Calculated properties

| Crystal | Case | Theory | Result |
|---|---|---|---|
| reactant-side complex (gas-phase protolysis, IrCl3 + N2H4 → Ir(NH2NH)Cl2 + HCl) | total spin 1 | ωB97X-D3(BJ) | entropy with respect to the infinitely separated reactants (298 K, 1 bar) -167.1 J/(mol K); q_Hirshfeld (first reactant fragment) -0.35 e; Nα − Nβ on the first reactant fragment 1.94 |
| reactant complex of the gas-phase abstraction Rh(EtCp)(CO)2 + CH3 → Rh(cyclo[C(CH2CH2)CHCHCHCH])(CO)2 + CH4 | S = 1/2 | ωB97X-D3(BJ) | entropy with respect to the infinitely separated reactants (298 K, 1 bar) -93.9 J/(mol K); q_Hirshfeld (first reactant fragment) 0.01 e; Nα − Nβ on the first reactant fragment 0.02 |
| the reactant complex of the gas-phase ligand exchange SiH(CH3)2(N(CH3)2) + Al(CH3)3 → Si(CH3)3(N(CH3)2) + AlH(CH3)2 | singlet | ωB97X-D3(BJ) | entropy with respect to the infinitely separated reactants (298 K, 1 bar) -209.6 J/(mol K); internuclear distance R(N–Al) of the additional bond between the two reactant fragments 2.08 Å; Mayer bond order of the extra nitrogen–aluminum bond connecting the two reactant fragments 0.42; q_Hirshfeld (first reactant fragment) 0.33 e |
| reactant complex of the gas-phase reaction Hf(CH3O)3Cp + SiH(OSiH3)3 → HfH(CH3O)3 + Si(OSiH3)3(cyclo[CHCHCHCHCH]) | singlet; second reactant: a molecular model of a hydride; surface modeled: silica | ωB97X-D3(BJ) | entropy with respect to the infinitely separated reactants (298 K, 1 bar) -241.7 J/(mol K); internuclear distance R(Hf–O) of the additional bond between the two reactant fragments 2.27 Å; Mayer bond order of the extra hafnium–oxygen bond connecting the two reactant fragments 0.31; internuclear distance R(O–Si) of the additional bond between the two reactant fragments 1.92 Å; Mayer bond order of the extra oxygen–silicon bond connecting the two reactant fragments 0.55; q_Hirshfeld (first reactant fragment) 0.20 e |
| product adduct in the gas-phase ligand-exchange reaction of TaI5 with GeH4 to give TaHI4 and GeH3I | singlet spin state | ωB97X-D3(BJ) | entropy with respect to the infinitely separated reactants (298 K, 1 bar) -137.8 J/(mol K); q_Hirshfeld (first reactant fragment) -0.06 e |
| prereaction complex for the ligand exchange InCl3(g) + SiH2I2(g) → InCl2I(g) + SiH2ClI(g) | singlet spin state | ωB97X-D3(BJ) | entropy with respect to the infinitely separated reactants (298 K, 1 bar) -152.8 J/(mol K); q_Hirshfeld (first reactant fragment) -0.27 e |
| product complex of the gas-phase protolysis WH2Cp2 + CH3SH → WH2(CH3S)Cp + CpH | singlet spin state | ωB97X-D3(BJ) | entropy with respect to the infinitely separated reactants (298 K, 1 bar) -172.5 J/(mol K); q_Hirshfeld (first reactant fragment) 0.20 e |
| reactant-side complex (gas-phase protolysis, Ga(C2H5)(NH2)2 + NH3 → Ga(NH2)3 + C2H6) | singlet spin state | ωB97X-D3(BJ) | entropy with respect to the infinitely separated reactants (298 K, 1 bar) -142.2 J/(mol K); q_Hirshfeld (first reactant fragment) -0.25 e |
| reactant complex of the gas-phase protolysis Ir(EtCp)(CO)2 + HCl → IrCl(CO)2 + EtCpH | singlet; EtCpH: 1-ethylcyclopentadiene | ωB97X-D3(BJ) | entropy with respect to the infinitely separated reactants (298 K, 1 bar) -135.7 J/(mol K); q_Hirshfeld (first reactant fragment) 0.09 e |
| reactant complex of the gas-phase abstraction MoH2(EtCp)2 + OH → MoH(EtCp)2 + H2O | S = 1/2 | ωB97X-D3(BJ) | entropy with respect to the infinitely separated reactants (298 K, 1 bar) -136.9 J/(mol K); internuclear distance R(Mo–O) of the additional bond between the two reactant fragments 2.01 Å; Mayer bond order of the extra molybdenum–oxygen bond connecting the two reactant fragments 0.92; q_Hirshfeld (first reactant fragment) 0.25 e; Nα − Nβ on the first reactant fragment 0.99 |
| intermediate of the gas-phase ligand exchange Rh(acac)(cod) + AlI3 → Rh(cod)I + Al(acac)I2 | singlet, with both the old and the new bonds; acac: acetylacetonate, cod: 1,5-cyclooctadiene | ωB97X-D3(BJ) | entropy with respect to the infinitely separated reactants (298 K, 1 bar) -184.1 J/(mol K); q_Hirshfeld (first reactant fragment) 0.19 e |
| prereaction complex for the ligand exchange NiHCl(g) + BH3(g) → NiH2(g) + BH2Cl(g) | total spin 1 | ωB97X-D3(BJ) | entropy with respect to the infinitely separated reactants (298 K, 1 bar) -154.8 J/(mol K); internuclear distance R(Ni–B) of the additional bond between the two reactant fragments 1.90 Å; Mayer bond order of the extra nickel–boron bond connecting the two reactant fragments 0.68; internuclear distance R(Ni–H) of the additional bond between the two reactant fragments 1.78 Å; Mayer bond order of the extra nickel–hydrogen bond connecting the two reactant fragments 0.31; internuclear distance R(H–B) of the additional bond between the two reactant fragments 1.28 Å |
| product adduct in the gas-phase ligand-exchange reaction of TaH3I2 with AlH3 to give TaH4I and AlH2I | singlet spin state | ωB97X-D3(BJ) | entropy with respect to the infinitely separated reactants (298 K, 1 bar) -165.2 J/(mol K); internuclear distance R(Ta–Al) of the additional bond between the two reactant fragments 2.64 Å; Mayer bond order of the extra tantalum–aluminum bond connecting the two reactant fragments 0.47; internuclear distance R(Ta–H) of the additional bond between the two reactant fragments 1.98 Å; Mayer bond order of the extra tantalum–hydrogen bond connecting the two reactant fragments 0.37; internuclear distance R(H–Al) of the additional bond between the two reactant fragments 1.68 Å |
| reactant complex of the gas-phase abstraction Rh(EtCp)(CO)2 + O → Rh(cyclo[C(CHCH3)CHCHCHCH])(CO)2 + OH | total spin 1 | ωB97X-D3(BJ) | entropy with respect to the infinitely separated reactants (298 K, 1 bar) -117.7 J/(mol K); internuclear distance R(Rh–O) of the additional bond between the two reactant fragments 2.28 Å; Mayer bond order of the extra rhodium–oxygen bond connecting the two reactant fragments 0.61; q_Hirshfeld (first reactant fragment) 0.32 e; Nα − Nβ on the first reactant fragment 0.64 |
| reactant complex of the gas-phase oxidative addition TaHCp2 + SiH4 → TaH2(SiH3)Cp2 | total spin 1 | ωB97X-D3(BJ) | entropy with respect to the infinitely separated reactants (298 K, 1 bar) -111.4 J/(mol K); q_Hirshfeld (first reactant fragment) 0.06 e; Nα − Nβ on the first reactant fragment 1.96 |
| prereaction complex for the ligand exchange WO(CH3)Cl3(g) + Al(CH3)3(g) → WO(CH3)2Cl2(g) + Al(CH3)2Cl(g) | singlet spin state | ωB97X-D3(BJ) (ωB97X-V for some structures) | entropy with respect to the infinitely separated reactants (298 K, 1 bar) -157.4 J/(mol K) |
| product complex of the gas-phase protolysis Ru(MeCp)2 + CH3OH → Ru(CH3O)(MeCp) + MeCpH | singlet; MeCpH: 1-methylcyclopentadiene | ωB97X-D3(BJ) | entropy with respect to the infinitely separated reactants (298 K, 1 bar) -169.5 J/(mol K); q_Hirshfeld (first reactant fragment) 0.27 e |
| the product complex of the gas-phase protolysis Ru(dmpd)2 + CH3OH → Ru(CH3O)(dmpd) + Hdmpd | singlet; Hdmpd: 2,4-dimethyl-1,3-pentadiene, dmpd: 2,4-dimethylpentadienyl | ωB97X-D3(BJ) | entropy with respect to the infinitely separated reactants (298 K, 1 bar) -159.3 J/(mol K); q_Hirshfeld (first reactant fragment) 0.29 e |
| reactant complex of the gas-phase reaction MoH2Cp2 + Si(OCH3)(OSiH3)3 → MoH(CH3O)Cp2 + SiH(OSiH3)3 | singlet; second reactant: a molecular model of a methoxy group; surface modeled: silica | ωB97X-D3(BJ) | entropy with respect to the infinitely separated reactants (298 K, 1 bar) -198.6 J/(mol K); q_Hirshfeld (first reactant fragment) 0.06 e |
| reaction intermediate of PtH(CH3)(CO)2 + SiH4 → PtH2(CO)2 + SiH3CH3 (ligand exchange, gas phase) | spin singlet, Pt-C retained and Pt-H formed, other reacting bonds absent | ωB97X-D3(BJ) | entropy with respect to the infinitely separated reactants (298 K, 1 bar) -140.6 J/(mol K); internuclear distance R(Pt–Si) of the additional bond between the two reactant fragments 2.36 Å; Mayer bond order of the extra platinum–silicon bond connecting the two reactant fragments 0.80; internuclear distance R(C–H) of the additional bond between the two reactant fragments 3.78 Å; Mayer bond order of the extra carbon–hydrogen bond connecting the two reactant fragments 0.13; internuclear distance R(H–Si) of the additional bond between the two reactant fragments 2.48 Å |
| the reactant complex of the gas-phase oxidative addition Rh(MeCp) + PH3 → RhH(MeCp)(PH2) | triplet | ωB97X-D3(BJ) | entropy with respect to the infinitely separated reactants (298 K, 1 bar) -142.3 J/(mol K); q_Hirshfeld (first reactant fragment) -0.07 e; Nα − Nβ on the first reactant fragment 1.89 |
| the reactant complex of the gas-phase protolysis PtF6 + (CH3)3CNH2 → Pt((CH3)3CNH)F5 + HF | triplet | ωB97X-D3(BJ) | entropy with respect to the infinitely separated reactants (298 K, 1 bar) -132.2 J/(mol K); q_Hirshfeld (first reactant fragment) -0.65 e; Nα − Nβ on the first reactant fragment 1.03 |
| prereaction complex for the ligand exchange PtF6(g) + TiCl4(g) → PtClF5(g) + TiCl3F(g) | total spin 1 | ωB97X-D3(BJ) | entropy with respect to the infinitely separated reactants (298 K, 1 bar) -141.4 J/(mol K); internuclear distance R(F–Ti) of the additional bond between the two reactant fragments 2.18 Å; Mayer bond order of the extra fluorine–titanium bond connecting the two reactant fragments 0.32; q_Hirshfeld (first reactant fragment) -0.23 e; Nα − Nβ on the first reactant fragment 1.00 |
| intermediate of the gas-phase protolysis Co(EtCp)2 + HI → Co(EtCp)I + EtCpH | doublet, whose only reacting bonds are the old Co-C and the new H-C; EtCpH: 1-ethylcyclopentadiene | ωB97X-D3(BJ) | entropy with respect to the infinitely separated reactants (298 K, 1 bar) -145.6 J/(mol K); q_Hirshfeld (first reactant fragment) 0.57 e; Nα − Nβ on the first reactant fragment 0.98 |
| reactant complex of the gas-phase reaction MoO2(acac)2 + C6H5OH → MoO2(OC6H5)(acac) + Hacac | singlet; second reactant: a molecular model of a phenolic hydroxyl; surface modeled: an oxidised carbon mask, or a resist; Hacac: acetylacetone (enol), acac: acetylacetonate | ωB97X-D3(BJ) | entropy with respect to the infinitely separated reactants (298 K, 1 bar) -185.1 J/(mol K); q_Hirshfeld (first reactant fragment) 0.04 e |
| reactant complex of the gas-phase protolysis Si(CH3)3(N(CH3)2) + CH3C(O)OH → Si(CH3)2(N(CH3)2)(OC(CH3)(O)) + CH4 | singlet spin state | ωB97X-D3(BJ) | entropy with respect to the infinitely separated reactants (298 K, 1 bar) -167.6 J/(mol K); internuclear distance R(N–H) of the additional bond between the two reactant fragments 1.69 Å; Mayer bond order of the extra nitrogen–hydrogen bond connecting the two reactant fragments 0.13; q_Hirshfeld (first reactant fragment) 0.11 e |
| the reactant complex of the gas-phase protolysis BBr3 + CH3CH2OH → BBr2OCH2CH3 + HBr | singlet | ωB97X-D3(BJ) | entropy with respect to the infinitely separated reactants (298 K, 1 bar) -161.1 J/(mol K); q_Hirshfeld (first reactant fragment) -0.38 e |
| product complex of the gas-phase reaction Mo(N(CH3)2)4 + SiH(NH2)3 → MoH(N(CH3)2)3 + Si(NH2)3(N(CH3)2) | singlet; second reactant: a molecular model of a hydride on nitride; surface modeled: silicon nitride | ωB97X-D3(BJ) | entropy with respect to the infinitely separated reactants (298 K, 1 bar) -186.2 J/(mol K); internuclear distance R(Mo–N) of the additional bond between the two reactant fragments 2.41 Å; Mayer bond order of the extra molybdenum–nitrogen bond connecting the two reactant fragments 0.27; q_Hirshfeld (first reactant fragment) -0.04 e |
| product adduct in the gas-phase ligand-exchange reaction of WH2Br3 with AlH3 to give WH3Br2 and AlH2Br | S = 1/2 | ωB97X-D3(BJ) | entropy with respect to the infinitely separated reactants (298 K, 1 bar) -169.6 J/(mol K); internuclear distance R(W–Al) of the additional bond between the two reactant fragments 2.71 Å; Mayer bond order of the extra tungsten–aluminum bond connecting the two reactant fragments 0.31; internuclear distance R(W–H) of the additional bond between the two reactant fragments 1.84 Å; Mayer bond order of the extra tungsten–hydrogen bond connecting the two reactant fragments 0.47; internuclear distance R(Br–Al) of the additional bond between the two reactant fragments 2.32 Å |
| MoCl5···SiH3OH reactant complex on the gas-phase pathway to Mo(OSiH3)Cl4 + HCl | doublet; second reactant: a molecular model of a lone silanol, in its smallest model; surface modeled: silica | ωB97X-D3(BJ) | entropy with respect to the infinitely separated reactants (298 K, 1 bar) -164.0 J/(mol K); q_Hirshfeld (first reactant fragment) -0.11 e; Nα − Nβ on the first reactant fragment 1.00 |
| reactant complex of the gas-phase abstraction Sc(Me-amd)Cp2 + OH → Sc(CH3NC(CH2)NCH3)Cp2 + H2O | doublet; Me-amd: N,N'-dimethylacetamidinate | ωB97X-D3(BJ) | entropy with respect to the infinitely separated reactants (298 K, 1 bar) -152.2 J/(mol K); internuclear distance R(N–O) of the additional bond between the two reactant fragments 2.31 Å; Mayer bond order of the extra nitrogen–oxygen bond connecting the two reactant fragments 0.21; q_Hirshfeld (first reactant fragment) 0.13 e; Nα − Nβ on the first reactant fragment 0.23 |
| reaction intermediate of MoH(O)2Br + AlH3 → MoH2(O)2 + AlH2Br (ligand exchange, gas phase) | spin singlet, Mo-Br retained and Mo-H formed, other reacting bonds absent | ωB97X-D3(BJ) | entropy with respect to the infinitely separated reactants (298 K, 1 bar) -129.5 J/(mol K); internuclear distance R(O–Al) of the additional bond between the two reactant fragments 1.71 Å; Mayer bond order of the extra oxygen–aluminum bond connecting the two reactant fragments 1.01; q_Hirshfeld (first reactant fragment) -0.25 e |